InGaZnO4 in a low-density amorphous state at 4.75 g/cm³, O atom (bonded to 2 In and 1 Ga; 3.01 Å from the defect) at an O vacancy (charge 0; the missing O was bonded to 2 In and 1 Ga; nearest metals Ga at 1.6 Å, In at 1.8 Å, In at 2.4 Å, Ga at 3.4 Å and In at 3.6 Å) / HSE06 on r²SCAN geometries (remark: such values missed their lab check; a learned potential made the glass) / nuclear quadrupole coupling constant C_Q of ¹⁷O 5.05 MHz